Calculated properties

crystal & system & functional & remark & result \\
\hline
AlSb (F-43m) with Ge replacing 1.56% of the Al atoms (2.7×10²⁰ cm⁻³) & ordered neutral dopants, r2SCAN+rVV10 lattice parameters of the pristine host, spin-orbit coupling neglected & LAK on r2SCAN geometries & not checked against measurements & theoretical average majority-spin in-gap impurity band energy relative to the VBM 1.14 eV; theoretical offset from the valence band maximum to the bottom of the majority-spin in-gap dopant band 0.85 eV; theoretical top of the spin-up (majority) in-gap impurity band, referenced to the valence band top 1.22 eV; occupancy of the majority-spin in-gap impurity band 96 %; Ge character of the majority-spin in-gap impurity band 21 %; contribution of the atoms neighboring Ge to the majority-spin in-gap impurity band 51 % \\
2H-MoS₂:Cl (P63/mmc, 6.25% S-site substitution, [Cl] = 2.3×10²¹ cm⁻³) & bulk layered crystal, periodic neutral dopants, undoped r2SCAN+rVV10 lattice, site symmetry 3m, no SOC & LAK on r2SCAN+rVV10 geometries & not checked against measurements; another form is close in energy, and other methods may prefer it; its carriers are neither clearly free nor bound & theoretical average majority-spin in-gap impurity band energy relative to the VBM 0.83 eV; theoretical offset from the valence band maximum to the bottom of the majority-spin in-gap dopant band 0.45 eV; theoretical top of the spin-up (majority) in-gap impurity band, referenced to the valence band top 1.32 eV; occupancy of the majority-spin in-gap impurity band 81 %; Cl character of the majority-spin in-gap impurity band 8 %; contribution of the atoms neighboring Cl to the majority-spin in-gap impurity band 77 % \\
cubic ZnS (F-43m) with Ga on 6.25% of the Zn sites (1.6×10²¹ cm⁻³) & periodic array of neutral dopants, at the undoped r2SCAN lattice, no spin-orbit coupling & LAK on r2SCAN geometries & not checked against measurements & theoretical average majority-spin in-gap impurity band energy relative to the VBM 2.70 eV; theoretical offset from the valence band maximum to the bottom of the majority-spin in-gap dopant band 2.43 eV; theoretical top of the spin-up (majority) in-gap impurity band, referenced to the valence band top 2.75 eV; occupancy of the majority-spin in-gap impurity band 100 %; Ga character of the majority-spin in-gap impurity band 40 %; contribution of the atoms neighboring Ga to the majority-spin in-gap impurity band 46 % \\